{"compound": "SiH3SiHSiH3 adsorbed on Ni/Si-terminated NiSi(111) precovered with 1.9 (EtCp) per nm²", "system": "1.54 nm² cell", "method": "optB88-vdW//rev-vdW-DF2", "remark": "the same calculation in rev-vdW-DF2 missed its lab check on clean surfaces", "formation energy (reference species: SiH4(g), H2(g)) [eV]": -1.31}
{"compound": "SiF3 adsorbed on Pt(111)", "method": "rev-vdW-DF2", "remark": "this method missed its lab check", "formation energy relative to HF(g), SiH4(g) and H2(g) [eV]": -5.16}
{"compound": "H interstitial near the Si(111) interface with SiO2", "system": "3.4 Å into the amorphous SiO2 from interface 1, bonded to 1 O at charge +1, bonded to 1 Si at charge -1, Fermi level at the VBM of Si, against H2 molecules", "method": "HSE06 hybrid DFT", "remark": "one site in one model; includes a wider rearrangement of the stack; its rebonding leaves an atom further out short of a bond; not checked against measurements", "E_f (q = -1) [eV]": 2.67}
{"compound": "OC(O)CC(O)O/Ir(100) adsorption system", "method": "optB88-vdW//rev-vdW-DF2", "remark": "the same calculation in rev-vdW-DF2 missed its lab check", "formation energy relative to H2O(g), CH4(g) and H2(g) [eV]": 4.27}